First-principles data

| compound | symmetry | theory | electron band mass [m_e] |
|---|---|---|---|
| Ir3Ca2O8 | C2/m, #12 | r2SCAN meta-GGA | 3.30 |
| TaRhCa2O6 | P21/c, #14 | r2SCAN meta-GGA | 0.69 |
| K2LiAsBr6 | R-3 | r2SCAN+rVV10 | 0.72 |
| potassium hydrosulfide (KSH) | P21/m, #11 | r2SCAN meta-GGA | 0.44 |
| AlBa2SbTe5 | Cmc21, #36 | r2SCAN+rVV10 | 0.40 |
| UTl3Sb3S8 | R-3m, #166 | r2SCAN+rVV10 | 0.23 |
| YCa2NaCl8 | P2/m, #10 | r2SCAN+rVV10 | 3.30 |
| PuCe2N4 | Pbam, #55 | r2SCAN meta-GGA | 6.70 |
| Ga2Zn2O5 | R3m, #160 | r2SCAN meta-GGA | 0.24 |
| orthorhombic dicalcium silicide | Pnma, #62 | r2SCAN meta-GGA | 0.30 |
| PuAgKBr6 | P-31c, #163 | r2SCAN+rVV10 | 24.00 |
| Na7O2I2Cl | I4/mmm, #139 | r2SCAN meta-GGA | 0.35 |